DFT results

compound; space group; case; functional; remark; result
MoAl₅; R3̄c; Al vacancy, the 12c Al site; LAK + defect scattering theory; not checked against measurements; Tr(Δρ_0)/(3c) (c → 0) 11.1 μΩ cm per at.%
antiparallel-stacked SnSe₂ bilayer in the AbC AcB configuration; -; sites lettered from the bottom, anions in capitals; HSE06 on r2SCAN+rVV10 geometries; not checked against measurements; "valence-band maximum (VBM) aligned to the vacuum above the slab (at a fraction 0.29 of the Γ→M line) -6.482 eV; layer 1 character of the valence-band maximum (bottom layer = 1) 57 %; layer 2 character of the valence-band maximum (bottom layer = 1) 43 %; CBM at M vs. vacuum (top surface) -5.165 eV; fraction of the CBM probability density in layer 1 from the bottom 39 %; fraction of the CBM probability density in layer 2 from the bottom 61 %"
isolated Cu⁰–Y⁰ atom pair; -; lowest electronic state found, spin-unrestricted; scalar-relativistic r2SCAN; -; "⟨S²⟩(R = 1.2 Å) 2.12; ⟨S²⟩(R = 1.3 Å) 2.16; ⟨S²⟩(R = 1.4 Å) 2.16; ⟨S²⟩(R = 1.5 Å) 2.14; ⟨S²⟩(R = 1.6 Å) 2.10; ⟨S²⟩(R = 1.8 Å) 2.01"
NiSi₂; Fm3̄m; antisite Ni on the Si sublattice; PBEsol + dilute-defect thermodynamics; "not checked against measurements; which defect holds an off-stoichiometry is unsure"; "effective formation energy at 300 °C in the stoichiometric crystal 0.89 eV; Arrhenius formation energy at 300 °C in Ni-rich material (0.2 at.% excess Ni) 0.00 eV; Arrhenius formation energy at 300 °C in Si-rich material (0.2 at.% excess Si) 2.14 eV"